compound	space group	case	theory	remark	E$_{form}$ [eV]	experiment
orthorhombic CaMgSi (calcium magnesium silicide)	Pnma, orthorhombic	neutral Si monovacancy, relative to the pure elements, supercell of 24 atoms	DFT (LDA)	doubtful: it includes the strain energy of another functional's geometry	2.22	-
α-germanium	-	neutral Cu interstitial, relative to the pure elements, supercell of 32 atoms	DFT-PBE	doubtful: it includes the strain energy of another functional's geometry	1.91	-
monoclinic HfO$_{5}$W	Pm, monoclinic	neutral O monovacancy (site 3 of 5), relative to the pure elements, supercell of 28 atoms	DFT-PBE	-	4.34	-
O3-NaRhO2	R-3m	neutral O vacancy, under -3% of biaxial strain in the (0001) plane, 28-atom cell, from the pure elements	DFT-PBEsol	doubtful	2.85	-
hexagonal MoNbSe$_{8}$W$_{2}$	P$\bar{6}$m2, hexagonal	neutral Se antisite on the W site, relative to the pure elements, supercell of 36 atoms	rev-vdW-DF2	-	4.30	-
tetragonal Al$_{8}$CoCuRu$_{2}$	P4/mmm, tetragonal	neutral N interstitial, relative to the pure elements, supercell of 24 atoms	DFT-PBE	-	-0.40	-
monoclinic AlAs$_{2}$BiGa$_{2}$InSb	Pm, monoclinic	neutral Sb monovacancy, relative to the pure elements, supercell of 32 atoms	SevenNet-l3i5 (machine-learned potential)	-	1.49	-
cubic Pb$_{3}$Se$_{4}$Sn	Pm$\bar{3}$m, cubic	neutral Pb monovacancy, relative to the pure elements, supercell of 32 atoms	DFT-r2SCAN	-	2.30	-
monoclinic AlGa$_{4}$N$_{6}$Y	Cm, monoclinic	neutral interstitial Al, relative to the pure elements, supercell of 36 atoms	AM05	doubtful: it includes the strain energy of another functional's geometry	6.34	-
SnBiSbTe4	-	neutral Sb vacancy in a sheet, 28-atom cell, from the pure elements	DFT-PBE	-	1.97	-
alpha-titanium	-	neutral monovacancy, +2.4% biaxial (0001) strain, 36-atom supercell, elemental reference states	SevenNet-0 (machine-learned potential)	-	1.57	Ti (P63/mmc): vacancy formation energy 1.27 eV
orthorhombic ordered TaWGe$_{0.5}$Si$_{3.5}$	Imm2, orthorhombic	neutral Si monovacancy (site 4 of 7), relative to the pure elements, supercell of 24 atoms	TPSS	doubtful: it includes the strain energy of another functional's geometry	3.37	-
tetragonal MgCl$_{2}$ (anhydrous magnesium chloride)	P4$_{2}$/mnm, tetragonal	neutral Mg monovacancy, (001) biaxial strain ε = -1%, 24-atom cell, Mg-rich limit	DFT-PBE	-	7.64	-
trigonal ordered W$_{0.5}$Mo$_{0.5}$S$_{1.5}$Se$_{0.5}$	P3m1, trigonal	neutral Se antisite on the Mo site, relative to the pure elements, supercell of 24 atoms	PBE+D3(BJ)	-	5.88	-
YSc2AlN4	R3m	neutral Sc vacancy (site 2 of 2), 32-atom cell, from the pure elements	DFT-PBEsol	-	9.66	-
tetragonal AsCuMn	P4/nmm, tetragonal	neutral As monovacancy, relative to the pure elements, supercell of 24 atoms	DFT-PBE	-	1.90	-
monoclinic ordered RuGe$_{0.5}$Si$_{0.5}$	P2$_{1}$, monoclinic	neutral C interstitial, relative to the pure elements, supercell of 32 atoms	r2SCAN+D3(BJ)-ATM	doubtful: it includes the strain energy of another functional's geometry	3.38	-
Cd2ZnSSe2	I-4m2	neutral S interstitial, 30-atom cell, from the pure elements	DFT-r2SCAN	-	1.34	-
cubic InN (indium mononitride)	F$\bar{4}$3m, cubic	neutral interstitial N, 32-atom supercell, N-rich conditions	r2SCAN+D4	doubtful: it includes the strain energy of another functional's geometry	3.52	-
B6P	R-3m	neutral B vacancy (next to 6 B), 28-atom cell, P-rich	DFT-r2SCAN	-	4.73	-
trigonal ordered Sn$_{0.25}$Ge$_{0.75}$	P3m1, trigonal	neutral H interstitial, 32-atom supercell, Sn-rich conditions	PET-MAD-S 1.6 (machine-learned potential)	-	1.28	-
rhombohedral LiSbSe$_{2}$	R$\bar{3}$m, rhombohedral	neutral Se monovacancy, relative to the pure elements, supercell of 28 atoms	DFT-PBEsol	-	1.78	-
Sn2Ge5Si	R3m	neutral Ge-on-Sn antisite (next to 4 Ge), 32-atom cell, from the pure elements	DFT-PBEsol	-	-0.10	-
monoclinic ordered ZrSi$_{0.5}$Ge$_{0.5}$O$_{4}$	C2, monoclinic	neutral O monovacancy (next to 1 Si), relative to the pure elements, supercell of 24 atoms	DFT-PBE	doubtful: it includes the strain energy of another functional's geometry	5.54	-
hexagonal ordered InGa$_{0.5}$Al$_{0.5}$O$_{3}$	P$\bar{6}$m2, hexagonal	neutral interstitial In, relative to the pure elements, supercell of 30 atoms	DFT-PBE	-	5.66	-
ZrTiN2	R-3m	neutral N interstitial, 28-atom cell, from the pure elements	PET-OMat-S (machine-learned potential)	-	3.58	-
orthorhombic ordered TaW$_{0.5}$Mo$_{0.5}$S$_{4}$	Pmm2, orthorhombic	neutral Ta monovacancy (site 1 of 2), relative to the pure elements, supercell of 24 atoms	MACE-MPA-0 (machine-learned potential)	doubtful: it includes the strain energy of another functional's geometry	5.24	-
orthorhombic ordered Ge$_{0.875}$Si$_{0.125}$	Amm2, orthorhombic	neutral Ge monovacancy (site 2 of 5), 32-atom supercell, Ge-rich conditions	DFT-PBEsol	doubtful	2.29	-
cubic Al$_{12}$Mo	Im$\bar{3}$, cubic	neutral Al monovacancy, 26-atom supercell, Mo-rich conditions	DFT (LDA)	doubtful: it includes the strain energy of another functional's geometry	1.74	-
3C-carborundum	-	neutral interstitial C, 54-atom supercell, C-rich conditions	DFT-PBE	doubtful: it includes the strain energy of another functional's geometry	7.67	-
rhombohedral CNNaO	R3m, rhombohedral	neutral Na monovacancy, relative to the pure elements, supercell of 32 atoms	SevenNet-l3i5 (machine-learned potential)	-	3.89	-
monoclinic ordered Sc$_{0.6}$Ga$_{0.4}$N	C2/m, monoclinic	neutral Ga monovacancy, relative to the pure elements, supercell of 30 atoms	PW91	doubtful: it includes the strain energy of another functional's geometry	4.85	-